WC predicts that AlN<sub>2</sub>Sc [P4/mmm, #123] has a V/N of 10.0 Å^3/atom. PET-OMat-S (machine-learned potential) gives In4Te2SeS [Cm, no. 8] (-0.75% biaxial strain in the (100) plane) a V/N of 30.9 Å^3/atom.